1. Hf1 Se8 Ta1 Ti1 Zr1 (space group P2/m): rVV10 V/N 24.3 A^3/atom
2. O6 Sb1 Sr2 Y1 (space group R-3): PBEsol V/N 14.0 A^3/atom
3. Ti1 V2 (space group P6_3/mmc): PET-OMAD-S (machine-learned potential) V/N 14.3 A^3/atom
4. As1 In4 N1 Sb2 (space group Pm): PBEsol V/N 27.2 A^3/atom
5. Sn1 Ti3 (space group Pm-3m): SG4 V/N 17.4 A^3/atom
6. RuRhCr2P4 (space group Pm): r2SCAN (remark: not the ground state; doubtful: it relaxed to a cell whose proportions differ from the given one's by over 8%) V/N 13.6 A^3/atom
7. Ga13 N2 (space group R-3m): r2SCAN+SOC V/N 19.2 A^3/atom
8. LaScTa2O8 (space group P2): HSE06 V/N 12.8 A^3/atom
9. Al3 Cu1 Hf1 Ni1 Pd1 Zr2 (space group Pm): HSE06 V/N 16.6 A^3/atom
10. Cr1 V5 (space group Cmmm): r2SCAN V/N 12.9 A^3/atom
11. Au1 Sb4 Sn5 (space group I4/mmm): r2SCAN V/N 27.7 A^3/atom
12. Fe3 Ir1 Ti4 (space group P4/mmm): PBEsol V/N 13.0 A^3/atom